crystal  case  theory  remark  result
amorphous indium gallium zinc oxide with an atomic ratio of In:Ga:Zn = 3:1:2  In atom (with a share of the trapped electrons; neighbours O at 2.03, 2.13, 2.13, 2.30 and 2.40 Å; nearest metal In at 2.90 Å; 2.17 Å from the defect) at an O vacancy (charge 0; the missing O was bonded to 4 In; nearest metals In at 2.0 Å, In at 2.1 Å, In at 2.2 Å, In at 2.6 Å and Ga at 3.5 Å)  r2SCAN  such values missed their lab check, which had only other elements; a learned potential made the glass; includes a lasting rearrangement of the glass  quadrupole coupling C_Q of ¹¹⁵In 293 MHz; field-gradient asymmetry η 0.57
amorphous In-Ga-Zn oxide (In:Ga:Zn = 3:2:1)  In atom (neighbours O at 2.05, 2.15, 2.35 and 2.47 Å; H at 1.69 Å; nearest metal Ga at 3.12 Å; 1.69 Å from the defect) at an O vacancy holding one H (charge -1; as H on metal; the missing O was bonded to 2 In and 2 Ga; nearest metals Ga at 1.6 Å, Ga at 1.7 Å, In at 2.5 Å, In at 2.9 Å and In at 3.5 Å)  LAK on r2SCAN geometries  such values missed their lab check, which had only other elements; a learned potential made the glass; metals trap two of the electrons, and in HSE06 such forms are almost never as stable as charge +1; includes a lasting rearrangement of the glass  quadrupole coupling C_Q of ¹¹⁵In -460 MHz; field-gradient asymmetry η 0.79
amorphous In2O3  In atom (bonded to 5 O; 3.72 Å from the defect) at interstitial H (charge +1; as a hydroxyl; nearest metals In at 2.5 Å, In at 2.6 Å, In at 2.7 Å, In at 2.8 Å and In at 2.9 Å)  HSE06 on r2SCAN geometries  such values missed their lab check, which had only other elements; a learned potential made the glass  quadrupole coupling C_Q of ¹¹⁵In 232 MHz
amorphous In-Zn oxide (In:Zn = 2:1)  In atom (bonded to 5 O at 2.06 to 2.14 Å), defect-free, quenched sample 3  r2SCAN with semicore states  such values missed their lab check, which had only other elements; a learned potential made the glass  quadrupole coupling C_Q of ¹¹⁵In 182 MHz